We ran GGA-PBEsol on N substituting for O in SrB2MnO6 in R-3 (1 in 24) and found that its substitution energy is 4.35 eV. When the neutral point defect V_O in gillardite (H₆Cu₃NiO₆Cl₂) (periodic cell with 36 atoms) is calculated with GW (G0W0 from r2SCAN) (remark: doubtful), the theoretical widest gap near the Fermi level is 1.786 eV and the theoretical gap between filled and empty levels is 1.786 eV. When the (001) CuRbTe₃ surface in C2/c (7.7 Å slab) is calculated with optB88-vdW, the ionization energy is 4.69 eV. When the (001) Zn₂Mo₃N surface in P4₁32 (10.1 Å slab) is calculated with LDA, the work function is 4.62 eV. We ran r²SCAN on the (100) RhFeBaAs₂ surface in I-4m2 (4.0 Å slab) (remark: doubtful) and found that its density of states within about 0.2 eV of the Fermi level is 0.600 states/eV per atom and its spin polarisation near the Fermi level is -33.10 %. We ran r2SCAN+rVV10 on neutral antisite vanadium on the titanium sublattice in V₂TiN in P4/nmm (32-atom cell, chemical potentials of the pure elements) and found that its formation energy is 1.20 eV. When HfCrCN in P3m1 is calculated with r²SCAN, the largest spin moment on one atom is 2.577 μB. We ran SG4 on the (110) ZnPdLa₃ surface in C2/m (10.4 Å slab) and found that its work function is 2.74 eV. We ran HSE on the point defect Sc_Ta (site 2 of 3) in TaZrC₂ in P3m1 (site fraction 1/9) and found that its substitution energy is -0.37 eV. When the (11-20) InCdSbS surface in R3m (11.0 Å slab) is calculated with PBEsol+D3(BJ), the theoretical smallest direct gap is 0.951 eV. We ran r²SCAN on the (10-10) surface of GdNiAl in P-62m (5.9 Å film) and found that its net magnetic moment is 2.47 μB/atom. When the point defect Lu_Sc in AlMn₃Sc₂ in R-3m (site fraction 1/8) is calculated with r2SCAN+SOC, the substitution energy is 0.32 eV. When BaRh2GaAs in I4mm is calculated with r²SCAN, the density of states within about 0.2 eV of the Fermi level is 0.265 states/eV per atom. We ran HSE on the (110) PdPt₄Fe surface in P4/mmm (3.9 Å slab) and found that its net magnetic moment is 0.94 μB/atom. When Pb₄Mg₄Te₃SSe₄ in P1 is calculated with SevenNet-l3i5 (machine-learned potential), the shear modulus (Hill average) is 18.63 GPa, the Young's modulus (Hill average) is 48.84 GPa, the highest zone-centre vibration of the computed cell is 228.1 cm⁻¹, the energy of mixing from MgPbSSe and MgPbTeSe in the C2/m structure is 1.124 meV/atom, the Poisson's ratio (Hill average) is 0.311 and the longitudinal speed of sound in a polycrystal is 3.277 km/s. We ran HSEsol on P2WO8 in P-1 and found that its theoretical widest gap near the Fermi level is 3.570 eV and its theoretical gap between filled and empty levels is 3.570 eV. We ran rVV10 on the point defect I_Se (next to 3 Zr) in PtZrSe₂Te₂ in P3m1 (site fraction 1/8) and found that its density of states within about 0.4 eV of the Fermi level is 0.352 states/eV per atom. When the (10-10) Ti₃Hf₃Ge₂Si surface in P-62m (18.1 Å slab) is calculated with r²SCAN, the work function is 3.76 eV. We ran PET-OMat-S (machine-learned potential) on the point defect As_Se in Ag₂BeGeSe₄ in I-4 (site fraction 1/16) and found that its substitution energy is 1.16 eV. We ran PET-OMat-S (machine-learned potential) on the (101) AlW₂V₃ surface in P4/mmm (11.7 Å slab) and found that its surface energy is 2.83 J/m2. When GaIn₃S₄ in Cm is calculated with rev-vdW-DF2, the volume is 25.4 Å³/atom. We ran PET-MAD-S 1.6 (machine-learned potential) on the neutral point defect V_S (site 4 of 4) in Ga₃In₃S₈ in Imm2 (28-atom cell, chemical potentials of the pure elements) and found that its formation energy is 1.54 eV. We ran EAM (force field) on Au3Cu2 in C2/m and found that its shear modulus (Hill average) is 33.85 GPa, its Young's modulus (Hill average) is 96.46 GPa, its Poisson's ratio (Hill average) is 0.425, its longitudinal speed of sound in a polycrystal is 3.971 km/s, its transverse speed of sound in a polycrystal is 1.437 km/s and its elastic Debye temperature is 199.1 K. When a two-dimensional structure of CoSbS₃ in C2/m (1L) is calculated with HSE, the electron affinity is 5.18 eV.